First-principles data

1. SrSbS$_{2}$I (P2$_{1}$/m): r2SCAN+rVV10 normalized first moment of the occupied I 5p projected density of states about the VBM -1.57 eV
2. AgMnF4 (I41md): DFT-HSE06 theoretical energy gap 2.69 eV
3. Y5PtAu2 (Pbam): DFT-r2SCAN partial DOS of Y 4d states at E$_{F}$ per eV and Y atom 0.98, partial DOS of Pt 5d states at E$_{F}$ per eV and Pt atom 0.081, partial DOS of Au 5d states at E$_{F}$ per eV and Au atom 0.078
4. Ti$_{2}$PtN (R$\bar{3}$m): DFT-r2SCAN λ$_{dip}$ (reflectance) 540 nm, dip reflectivity R$_{dip}$ 44 %
5. CuInSe2 (P3m1): r2SCAN+rVV10 real part of the dielectric function at 633 nm 12, imaginary part of the dielectric function at 633 nm 4.2
6. Ca$_{2}$PdAl (R3m): r2SCAN+rVV10 Al quadrupolar coupling constant C$_{Q}$ (absolute value) 11.0 MHz, highest Al NQR frequency 3.30 MHz
7. CuAu$_{6}$Zn$_{2}$ (P4$_{2}$/mnm): DFT-r2SCAN average QTAIM atomic volume of Cu 10.9 Å³, average QTAIM atomic volume of Au 18.5 Å³, average QTAIM atomic volume of Zn 11.1 Å³
8. C$_{17}$H$_{18}$N$_{2}$S$_{2}$ (P$\bar{1}$): r2SCAN+rVV10 electron effective mass 4.60 m0
9. Ni$_{5}$CuGe$_{3}$ (P6$_{3}$/mcm): DFT-r2SCAN interband ε$_{2}$ at 3 eV 10, interband ε$_{2}$ at 5 eV 13
10. FePt$_{4}$Zn$_{3}$ (Pmma): DFT-r2SCAN total magnetic moment per atom 0.47 μB/atom
11. Sr$_{5}$AuIn$_{4}$ (P4/mmm): DFT-r2SCAN interband ε$_{2}$ at 3 eV 6.1, interband ε$_{2}$ at 5 eV 4.4
12. sodium thioarsenate (P$\bar{4}$2$_{1}$c): DFT-r2SCAN energy above the ground-state hull 0.0 meV/atom, E$_{coh}$ 3.17 eV per atom, crystal density 2.56 g/cc
13. La$_{2}$Rh$_{3}$AuSn$_{4}$ (P$\bar{4}$m2): DFT-r2SCAN volume-normalized absorption cross section of a small nanosphere in water (400–700 nm) 23 μm²/μm³, volume-normalized absorption cross section of a small nanosphere in water (700–1350 nm) 7.9 μm²/μm³
14. NaBiCrMoO8 (I-4): DFT-r2SCAN effective hole mass parallel to the ab plane 3.0 m0, hole effective mass along the c axis 31 m0
15. LaY$_{3}$Cu$_{2}$ (P4/mmm): DFT-r2SCAN partial DOS of La 5d states at E$_{F}$ per eV and La atom 1.57, partial DOS of La 4f states at E$_{F}$ per eV and La atom 0.17, partial DOS of Y 4d states at E$_{F}$ per eV and Y atom 0.94, partial DOS of Cu 3d states at E$_{F}$ per eV and Cu atom 0.10
16. Y$_{5}$ScS$_{6}$ (C2/m): DFT-r2SCAN ρ × λ (worst axis) 11.5 ×10⁻¹⁶ Ω m²
17. Ca2Pt4ZnSn3 (P-4m2): DFT-r2SCAN ω$_{p}$ 4.59 eV, Fermi velocity v$_{F}$ (rms) 5.75 ×10⁵ m/s, interconnect figure of merit ρλ 14.2 ×10⁻¹⁶ Ω m², smallest intraband plasma frequency 3.15 eV, largest principal plasma frequency 5.16 eV, ρ$_{0λ}$ along the best axis 11.1 ×10⁻¹⁶ Ω m²
18. arsenic selenide (C2/m): r2SCAN+rVV10 average QTAIM atomic volume of As 18.6 Å³, average QTAIM atomic volume of Se 27.9 Å³
19. Ra$_{2}$Cu$_{2}$PuS$_{5}$ (C2/m): r2SCAN+rVV10 magnitude of the Pu spin magnetic moment with spin-orbit coupling 3.95 μB, total spin magnetic moment with spin-orbit coupling 3.87 μB per formula unit
20. Rb2FeSnCl6 (Immm): r2SCAN+U+rVV10 shifted to the HSE06 gap photon energy at which the direct absorption coefficient reaches 10 μm⁻¹ 3.71 eV, direct absorption coefficient at 589 nm 0.00 per μm, maximum theoretical PV efficiency for a 0.5-micrometer-thick absorber (direct absorption only) 2.1 %
21. Mo3Zn2N (P4132): DFT-r2SCAN unscreened plasma energy of the conduction electrons 2.25 eV, solar absorptance of an opaque sample 40 %, VLT (10 nm film) 21 %, average interband dielectric loss factor ε″ over the 800–2500 nm band 60
22. BaCa2PbI8 (P2/m): r2SCAN+rVV10 principal component of the electric field gradient at the barium site 0.94 ×10²¹ V/m², quadrupole asymmetry parameter for barium 0.95, Ba quadrupolar coupling constant C$_{Q}$ (absolute value) 5.37 MHz, highest Ba NQR frequency 3.07 MHz, principal component of the electric field gradient at the calcium site -0.45 ×10²¹ V/m², quadrupole asymmetry parameter for calcium 0.86
23. MgAg$_{14}$Al (Amm2): DFT-r2SCAN partial DOS of Ag 4d states at E$_{F}$ per eV and Ag atom 0.048, partial DOS of Al 3p states at E$_{F}$ per eV and Al atom 0.69
24. La4CoCu3 (Pmm2): DFT-r2SCAN magnetisation μ$_{0M}$ 0.021 T, spin polarization at the Fermi level -3 %
25. ZrPSe (Immm): DFT-r2SCAN principal component of the electric field gradient at the selenium site -2.14 ×10²¹ V/m², quadrupole asymmetry parameter for selenium 0.77
26. CsNiPaSe3 (P21/m): r2SCAN+rVV10 partial DOS of Ni 3d states at E$_{F}$ per eV and Ni atom 0.24, partial DOS of Pa 6d states at E$_{F}$ per eV and Pa atom 0.21, partial DOS of Pa 5f states at E$_{F}$ per eV and Pa atom 1.28, partial DOS of Se 4p states at E$_{F}$ per eV and Se atom 0.052
27. Ag2SnSb (C2/m): DFT-r2SCAN n(Ag 4d) per atom summed over filled states 9.8, centre of gravity of the occupied Ag 4d states with respect to the Fermi energy -5.07 eV, n(Sn 5s) per atom summed over filled states 1.7, centre of gravity of the occupied Sn 5s states with respect to the Fermi energy -6.87 eV, n(Sn 5p) per atom summed over filled states 2.6, centre of gravity of the occupied Sn 5p states with respect to the Fermi energy -3.37 eV
28. Mn$_{5}$Si$_{3}$ (I4/mcm): DFT-r2SCAN elastic modulus c$_{11}$ 250 GPa, elastic modulus c$_{12}$ 84.4 GPa, elastic modulus c$_{13}$ 43.9 GPa, elastic modulus c$_{33}$ 232 GPa, elastic modulus c$_{44}$ 42.5 GPa, elastic modulus c$_{66}$ 121 GPa
29. B2 LaMg: DFT-r2SCAN (remark: metallic, and in good metals electrons carry most of the heat) electronic thermal conductivity from the Wiedemann–Franz law at 300 K 12 W m⁻¹ K⁻¹, ratio of bulk to shear moduli (K/G) 1.62, P-wave velocity V$_{P}$ 3.83 km/s, transverse sound velocity 2.22 km/s, Debye-averaged speed of sound 2.47 km/s, characteristic Debye temperature Θ 233 K, minimum lattice thermal conductivity κ$_{min}$ 0.46 W m⁻¹ K⁻¹
30. PtScF7 (P21/c): r2SCAN + spin-orbit coupling VB spin splitting 0.00 meV, linear-in-k valence-band spin-splitting parameter 0.00 eV Å, SOC-induced conduction-band spin splitting 0.00 meV, linear spin-splitting coefficient of the conduction band 0.00 eV Å
31. LiScC (F-43m): DFT-r2SCAN formation enthalpy -0.37 eV per atom
32. AgMgCo2F8 (Amm2): r2SCAN+U cell volume per atom 12.2 Å^3/atom